Simulation summary

Compound, Symmetry, Case, Method, Result
MgIn12Ga7, "R-3, No. 148", -, r2SCAN, EFG V_zz (Mg) 0.26 ×10²¹ V/m²; asymmetry parameter of the electric field gradient at Mg 0.00; magnitude of the Mg quadrupole coupling constant 1.25 MHz; highest ν_NQR(Mg) 0.376 MHz
PaCu2Sn, P63/mmc, 119Sn Mössbauer spectrum, r2SCAN, Sn Mössbauer isomer shift with respect to CaSnO3 or SnO2 1.53 mm/s; Sn quadrupole splitting 0.64 mm/s; EFG V_zz (Sn) -7.73 ×10²¹ V/m²; asymmetry parameter of the electric field gradient at Sn 0.00